DFT results

Calculations on Ag2SbAsO6 (Imma) with DFT-r2SCAN yield a formation energy of -1.03 eV per atom.
Calculations on RbBaBiF6 (Cc) with r2SCAN+U yield a formation energy of -3.24 eV per atom.
Calculations on YThC2As (Cmcm) with DFT-r2SCAN yield a formation energy of -0.79 eV per atom.
With DFT-r2SCAN, we obtain for LaNiPdP2 (P4/nmm) a formation energy of -1.10 eV per atom.
With DFT-r2SCAN, we obtain for Sc2CI (P63/mmc) a formation energy of -0.90 eV per atom.
Calculations on Fe4Co5 (I4/mmm) with DFT-r2SCAN yield a formation energy of -0.14 eV per atom.
Calculations on KSrMg2SnSi (P4/nmm) with r2SCAN+rVV10 yield a formation energy of -0.38 eV per atom.
Calculations on ZnAl4Se3 (Pmn21) with r2SCAN+rVV10 yield a formation energy of -0.35 eV per atom.
With DFT-HSE06, we obtain for BeSiAs2 (Pmc21) a formation energy of -0.28 eV per atom.
Calculations on Zr2B3Bi (P-3m1) with r2SCAN+rVV10 yield a formation energy of -0.85 eV per atom.
Calculations on Hf3TiGe7TcF32 (Cm) with r2SCAN+rVV10 yield a formation energy of -2.93 eV per atom.
With DFT-r2SCAN, we obtain for half-Heusler ZrNiGe (F-43m) a formation energy of -0.85 eV per atom.